DFT results

Calculations on diffusion of interstitial F in hexagonal niobium diboride (NbB<sub>2</sub>) in P6/mmm (highest-energy transition state of (001) in-plane migration, F neighboring 2 B) with DFT (r2SCAN) (remark: the real crystal is probably full of vacancies, unlike this ideal one) yield a d<sub>min</sub>(F-B) of 1.50 Å, a separation of the fluorine atom from the closest ideal F-neighboring boron lattice site of 1.14 Å and a F hop length of 0.97 Å.